DFT results

compound, system, theory, remark, result
"N_O with an additional H near the a-SiO2/a-InGaZnO4 interface, model 2", "in the amorphous InGaZnO4, 6.4 Å away from interface 1", HSE06, one site in one model; a metastable level; the glass itself may hold the carrier; its depth differs with its charge; this method missed its lab check, (+1/0) charge transition level above the a-InGaZnO4 VBM 0.60 eV
O-deficient site (V_O) with added S close to the a-Al2O3/a-InGaZnO4 interface, "in the amorphous InGaZnO4, 2.4 Å away from interface 1", HSE06, one site in one model; one charge is only metastable; the glass itself may hold the carrier; the passivant doesn't stay bonded at the defect; includes a wider rearrangement of the stack; an unsure charge correction; this method missed its lab check, (+6/+5) charge transition level above the a-InGaZnO4 VBM 2.63 eV